Calculated properties

crystal & symmetry & system & theory & result \\
\hline
AgHg2AlTe4 & I-42m & at 6 GPa & r2SCAN+rVV10 & computed band-gap energy 0.89 eV \\
intermetallic Ti$_{4}$TaCo$_{3}$ & No. 123 & uniaxial [110] strain of +1.6% & DFT-r2SCAN & avg. transverse strain ε$_{T}$ -0.581 % \\
Mg2TaIn & P4/mmm & - & PET-OMat-S (machine-learned potential) & elastic stiffness constant C$_{44}$ 68.03 GPa; ν$_{H}$ 0.198; longitudinal sound velocity v$_{l}$ (polycrystalline) 4.590 km s⁻¹; polycrystalline transverse sound velocity 2.816 km s⁻¹; Debye temperature from elastic constants 342.4 K \\
lithium barium titanium oxide Li$_{2}$BaTiO$_{4}$ & No. 121 & - & DFT-r2SCAN & lowest optical-branch frequency at the BZ center (negative for an imaginary mode) 140.5 1/cm \\